First-principles data

Task: estimate the DFT (PBEsol) result for the band of the antisymmetric C-H stretch of CH3 bonded to O (4 modes per cell) at the reacting site after the step O-H* + SiPh(OMe)3 → O-SiPh(OMe)2* + MeOH on a-SiO2 (4.1 OH/nm²) (1.5 nm² cell) (remark: not checked against measurements; one small patch, and a learned potential made the glass; the product may have lower forms; rough, from few k-points).
Answer: IR intensity per cell summed over both in-plane directions 42 km/mol

Task: estimate the r²SCAN+rVV10 result for the band of the symmetric N-H stretch of NH2 bonded to Si (4 modes per cell) on silicon (100)-(2×1) surface with one NH2 group and one hydrogen atom per dimer and the groups lined up on one side of the row (1.2 nm² cell) (remark: not checked against measurements; this method's intensities are noisy on Si and Ge, and weak ones by twofold or more).
Answer: IIR per cell (E ⊥ surface) 8.4 km/mol

Task: estimate the rev-vdW-DF2 result for the band of the bend of OH bonded to two Hf (the lower in wavenumber of 2 such; 2 modes per cell) at the reacting site before the step O-H* + HfBr4 → O-HfBr3* + HBr on HfO2(-111) (monoclinic, hydroxylated, terminal OH 2.3/nm², bridging OH 2.3/nm²) (1.3 nm² cell) (remark: not checked against measurements).
Answer: IIR per cell (E ⊥ surface) 49 km/mol

Task: estimate the rev-vdW-DF2 result for the band of the symmetric C-H stretch of CH3 bonded to C (3 modes per cell) at the reacting site after the step Ge-H* + Hf(NEtMe)4 → Ge-Hf(NEtMe)3* + HNEtMe on H-saturated Ge(100)-2×1 (two H per dimer, one on each Ge) (1.3 nm² cell) (remark: not checked against measurements; the product may have lower forms).
Answer: IIR per cell (E ⊥ surface) 44 km/mol

Task: estimate the DFT (PBEsol) result for the band of the scissor of NH2 bonded to Si (6 modes per cell) at the reacting site after the step N-MoF5* + N2H4 → N-MoF4(NHNH2)* + HF (earlier: MoF6 binds at N-H and loses F as HF; one surface proton had also moved) on β-Si3N4(0001) covered with NH2 (6.0 nm⁻²) and NH (6.0 nm⁻²) (1.5 nm² cell) (remark: not checked against measurements; the product may have lower forms; rough, from few k-points).
Answer: IR intensity per cell summed over both in-plane directions 240 km/mol

Task: estimate the rev-vdW-DF2 result for the band of the bend of OH bonded to two Al (the highest in wavenumber of 5 such; one mode per cell) at the reacting site after the step O-H* + MoCl5 → O-MoCl4* + HCl on hydroxylated α-Al2O3(0001), with 15.3 bridging OH per nm² (1.4 nm² cell) (remark: not checked against measurements; the product may have lower forms).
Answer: IIR per cell (E ⊥ surface) 0.3 km/mol

Task: estimate the DFT (PBEsol) result for the band of the symmetric C-H stretch of CH3 bonded to three Ru (one mode per cell) at the reacting site before the step Me* + H* → CH4 (earlier: CH4 dissociates at a bond to H) on bare Ru(0001) surface (1.0 nm² cell) (remark: not checked against measurements).
Answer: IIR per cell (E ⊥ surface) 0.1 km/mol

Q: What does r²SCAN+rVV10 give for the band of the Al-N stretch of NH2 bonded to Al (mixed with the motion of the slab's own bonds; one mode per cell) at the reacting site after the step N-H* + SiMe3(NMe2) → N-SiMe3* + HNMe2 on AlN(10-10), with one NH2 on each top Al and one H on each top N (0.9 nm² cell) (remark: not checked against measurements; the product may have lower forms)?
A: The IIR per cell (E ⊥ surface) is 21 km/mol.

Task: estimate the rev-vdW-DF2 result for the band of the bend of SiH bonded to three C (the highest in wavenumber of 3 such; one mode per cell) at the reacting site after the step SiH4(g) → SiH3* + H* (at two bonded surface atoms (bare Si and bare C)) on otherwise H-covered 4H-SiC(11-20) (1.1 nm² cell) (remark: not checked against measurements; the product may have lower forms).
Answer: IIR per cell (E ⊥ surface) 61 km/mol

Q: What does rev-vdW-DF2 give for the band of the N-H stretch of NH bonded to three Ga (one mode per cell) at the reacting site after the step H2O(g) → OH* + H* (at two bonded surface atoms (bare Ga and bare N)) on clean GaN(10-10) (1.3 nm² cell) (remark: not checked against measurements; the product may have lower forms)?
A: The IIR per cell (E ⊥ surface) is 4.4 km/mol.